Relaxed structures from a DFT study of these cases:
- bulk monoclinic (P21/c) ZrO2; clamped to the polar phase's lattice in its (001) plane, twofold axis a along the polar phase's long axis
- bulk fcc Ni; stress-free
- a shorted capacitor of monoclinic (P21/c) ZrO2 (001) between Ni(001) electrodes; 8 cation planes thick, clamped to the polar phase's lattice, twofold axis a along the polar phase's long axis, fcc Ni strained to fit the film, abrupt single-domain model

They can include metastable forms, forms that only their symmetry keeps from distorting, and reference structures, such as a clean host or a free molecule. Many lattices were held, and may come from another functional. Learned potentials proposed many of the starting structures, and made any amorphous part.

A periodic stack of film and electrode (54 Ni, 64 O and 32 Zr atoms, net moment 36.8 μB), relaxed in r2SCAN+rVV10 with its third lattice vector free:
150
Lattice="5.2694 5.0591 0 -5.2694 5.0591 0 -1.3598 -3.2815 32.2783" pbc="T T T"
Zr -2.382 7.474 0.115
Zr 2.774 7.427 0.175
O -3.542 4.05 0.497
O 1.734 4.014 0.518
O -1.309 5.835 0.998
O 3.948 5.865 1.1
O 1.266 1.322 1.45
O 1.256 6.334 1.461
O -1.766 3.124 2.124
O -1.732 8.157 2.105
Zr 2.426 4.832 2.414
Zr -2.841 4.863 2.407
Zr -0.216 1.989 2.798
Zr -0.182 7.044 2.794
O 0.872 3.694 3.099
O 0.883 8.765 3.091
O -1.321 5.493 3.76
O 3.943 5.483 3.783
O -3.866 5.992 4.037
O 1.404 5.983 4.045
O -0.802 2.698 4.777
O -0.792 7.757 4.776
Zr -5.011 4.448 5.029
Zr 0.257 4.443 5.03
Zr -2.386 1.575 5.433
Zr -2.382 6.641 5.425
O -3.425 3.324 5.685
O 1.846 3.326 5.685
O -1.244 5.089 6.416
O 4.028 5.086 6.425
O -3.974 5.601 6.642
O 1.295 5.598 6.649
O -1.795 2.294 7.407
O -1.795 7.352 7.405
Zr 2.444 4.049 7.646
Zr -2.827 4.05 7.642
Zr -0.189 1.182 8.047
Zr -0.189 6.242 8.046
O 0.837 2.939 8.285
O 0.837 7.999 8.285
O -1.337 4.693 9.042
O 3.932 4.692 9.047
O -3.874 5.207 9.256
O 1.395 5.206 9.261
O -0.779 1.9 10.019
O -0.779 6.96 10.019
Zr -5.022 3.658 10.257
Zr 0.247 3.656 10.257
Zr -2.384 0.79 10.662
Zr -2.386 5.851 10.657
O -3.417 2.546 10.896
O 1.853 2.547 10.898
O -1.238 4.302 11.655
O 4.031 4.298 11.662
O -3.971 4.814 11.878
O 1.301 4.811 11.888
O -1.788 1.517 12.619
O -1.789 6.574 12.619
Zr -2.827 3.266 12.871
Zr 2.438 3.258 12.879
Zr -0.202 0.393 13.276
Zr -0.2 5.456 13.274
O 0.847 2.144 13.528
O 0.858 7.202 13.528
O -1.349 3.917 14.26
O 3.922 3.908 14.268
O -3.887 4.417 14.521
O 1.376 4.407 14.545
O -0.828 1.135 15.214
O -0.817 6.206 15.205
Zr -4.998 2.851 15.506
Zr 0.235 2.858 15.511
Zr 2.896 5.037 15.898
Zr -2.372 5.07 15.891
O -3.449 1.717 16.182
O 1.787 1.747 16.197
O -1.202 3.567 16.845
O 4.058 3.52 16.856
O -3.892 4.038 17.204
O 1.362 4.068 17.309
O -1.672 0.793 17.808
O -1.681 5.89 17.785
Zr -2.72 2.474 18.131
Zr 2.434 2.428 18.187
Zr -0.19 -0.397 18.456
Zr -0.118 4.901 18.541
O -4.455 1.699 18.85
O 0.875 1.309 18.868
O -1.43 3.491 19.383
O 3.724 3.404 19.453
Ni -4.194 2.367 20.713
Ni 1.126 0.827 20.751
Ni -2.498 4.197 20.822
Ni -0.643 2.488 20.854
Ni -0.602 -0.862 20.985
Ni -2.404 0.772 21.027
Ni 2.853 2.49 20.971
Ni 1.089 4.197 21.017
Ni -0.681 5.816 21.088
Ni -0.645 0.821 22.641
Ni -2.448 2.489 22.625
Ni 1.093 2.465 22.644
Ni -4.165 4.156 22.605
Ni -2.453 5.844 22.649
Ni -2.409 -0.891 22.703
Ni -4.172 0.81 22.685
Ni -5.906 2.485 22.694
Ni -0.682 4.13 22.674
Ni -0.658 -0.884 24.419
Ni -2.413 0.804 24.423
Ni 1.089 0.787 24.399
Ni -4.171 2.491 24.424
Ni -0.667 2.477 24.412
Ni 2.851 2.467 24.414
Ni -2.427 4.165 24.413
Ni 1.092 4.157 24.417
Ni -0.67 5.838 24.41
Ni -2.426 -0.908 26.158
Ni -4.183 0.781 26.16
Ni -0.657 0.804 26.171
Ni -5.938 2.467 26.163
Ni -2.418 2.486 26.164
Ni 1.099 2.478 26.168
Ni -4.178 4.175 26.166
Ni -0.661 4.166 26.168
Ni -2.416 5.855 26.182
Ni -0.691 -0.901 27.888
Ni -2.423 0.775 27.897
Ni 1.125 0.797 27.932
Ni -4.188 2.476 27.88
Ni -0.644 2.514 27.909
Ni -2.419 4.176 27.939
Ni -0.681 5.82 27.941
Ni 2.838 2.485 27.976
Ni 1.121 4.154 27.957
Ni -0.647 0.826 29.494
Ni -4.194 0.812 29.556
Ni -5.997 2.444 29.6
Ni -2.417 2.445 29.567
Ni -4.185 4.153 29.612
Ni -0.684 4.153 29.735
Ni 1.17 2.44 29.759
Ni -2.456 5.813 29.833
Ni -2.403 -0.782 29.866
O -5.043 3.227 31.131
O 0.11 3.146 31.202
O -2.129 -0.126 31.73
O -2.184 5.313 31.71
Zr -1.189 1.724 32.043
Zr -6.385 1.956 32.128

A periodic stack of film and electrode (54 Ni, 64 O and 32 Zr atoms, net moment 37.2 μB), relaxed in r2SCAN+rVV10 with its third lattice vector free:
150
Lattice="5.2694 5.0591 0 -5.2694 5.0591 0 -1.2751 1.6964 31.4356" pbc="T T T"
Zr -0.141 4.906 0.034
Zr 5.085 4.902 0.033
Zr 2.476 7.727 0.03
Zr 2.469 2.663 0.089
O 0.718 1.568 0.685
O -1.893 5.993 0.708
O 3.344 5.975 0.674
O 0.721 6.659 0.669
O -1.232 3.561 1.279
O -3.869 3.989 1.295
O 1.387 3.993 1.313
O -1.239 8.646 1.306
Zr 0.166 2.587 2.572
Zr -2.458 4.981 2.557
Zr 2.808 4.984 2.573
Zr 0.178 7.646 2.562
O -0.685 0.881 3.242
O -0.675 5.941 3.242
O -3.316 6.686 3.232
O 1.953 6.687 3.24
O -1.396 3.584 3.815
O -4.033 3.982 3.821
O 1.239 3.981 3.828
O -1.396 8.642 3.824
Zr -0.154 4.958 5.111
Zr -2.79 7.672 5.111
Zr 2.479 7.674 5.111
Zr -0.155 10.011 5.112
O 0.694 1.626 5.767
O -1.942 5.942 5.767
O 3.328 5.942 5.767
O 0.696 6.686 5.772
O -1.225 3.582 6.363
O -3.859 3.988 6.367
O 1.411 3.987 6.368
O -1.225 8.641 6.369
Zr 0.177 2.611 7.647
Zr -2.458 4.966 7.647
Zr 2.811 4.966 7.648
Zr 0.179 7.67 7.651
O -0.669 0.881 8.299
O -0.671 5.94 8.297
O -3.304 6.697 8.301
O 1.967 6.696 8.301
O -1.387 3.586 8.903
O -4.02 3.996 8.906
O 1.247 3.994 8.906
O -1.387 8.644 8.91
Zr -0.158 4.969 10.182
Zr -2.796 7.677 10.185
Zr 2.478 7.679 10.188
Zr -0.157 10.027 10.184
O 0.676 1.654 10.813
O -1.953 5.937 10.817
O 3.315 5.933 10.82
O 0.675 6.719 10.809
O -1.232 3.586 11.442
O 1.399 4.007 11.449
O -3.866 4.008 11.45
O -1.237 8.645 11.454
Zr 0.183 2.61 12.711
Zr -2.444 4.988 12.715
Zr 2.817 4.968 12.713
Zr 0.178 7.67 12.706
O -0.641 0.843 13.311
O -0.618 5.898 13.294
O 2.004 6.749 13.279
O -3.263 6.759 13.281
O -1.361 3.566 13.979
O 1.271 4.013 14.007
O -1.366 8.626 14.013
O 1.258 9.085 13.998
Zr -0.184 4.935 15.25
Zr -2.813 7.677 15.24
Zr 2.442 7.687 15.188
Zr -0.195 10.023 15.243
O -2.048 5.82 15.623
O 3.233 5.89 15.719
O -4.644 6.767 15.693
O 0.618 6.751 15.698
O -1.339 3.465 16.538
O 1.358 4.041 16.57
O -1.325 8.633 16.601
O 1.277 9.038 16.588
Zr -2.489 4.988 17.599
Zr 0.216 2.6 17.667
Zr 2.803 5.095 17.695
Zr 0.083 7.526 17.661
O -0.492 5.561 17.83
O -3.098 6.871 17.922
O -0.582 10.906 17.998
O 2.013 6.949 18.24
Ni -2.364 3.048 19.742
Ni -0.691 4.828 19.689
Ni -2.561 6.606 19.821
Ni -0.671 1.227 19.909
Ni -4.152 4.665 20.004
Ni 1.169 6.344 19.974
Ni 0.987 3.128 20.086
Ni -0.64 8.098 20.079
Ni -2.427 9.649 20.17
Ni -0.732 3.064 21.632
Ni -2.412 4.749 21.58
Ni -4.218 6.4 21.689
Ni -0.667 6.38 21.664
Ni 2.887 6.404 21.713
Ni 1.138 8.072 21.686
Ni 1.059 4.748 21.751
Ni -2.44 8.013 21.788
Ni -0.65 9.76 21.761
Ni -2.421 3.051 23.437
Ni -4.175 4.705 23.449
Ni -0.686 4.704 23.441
Ni -5.943 6.419 23.458
Ni -2.432 6.366 23.463
Ni 1.092 6.411 23.46
Ni -4.204 8.077 23.455
Ni -0.661 8.064 23.466
Ni -2.426 9.759 23.469
Ni -0.667 3.025 25.217
Ni -2.431 4.714 25.216
Ni 1.086 4.694 25.205
Ni -4.189 6.398 25.213
Ni -0.675 6.376 25.198
Ni 2.844 6.4 25.192
Ni -2.434 8.07 25.213
Ni 1.085 8.091 25.21
Ni -0.671 9.781 25.2
Ni -2.416 3.02 26.948
Ni 1.087 6.384 26.921
Ni -0.68 8.081 26.929
Ni -4.184 4.736 26.971
Ni -0.655 4.716 26.976
Ni -5.932 6.38 26.986
Ni -2.437 6.375 26.987
Ni -4.187 8.062 26.999
Ni -2.442 9.781 26.961
Ni -2.412 8.074 28.635
Ni 1.087 8.086 28.586
Ni -0.685 3.007 28.651
Ni -2.414 4.597 28.736
Ni -0.652 6.505 28.698
Ni 2.823 6.499 28.716
Ni -0.681 9.66 28.708
Ni 1.077 4.676 28.79
Ni -4.177 6.469 28.945
O 2.421 5.394 30.199
O -0.18 5.463 30.215
O -2.9 5.619 30.233
O -0.154 10.602 30.227
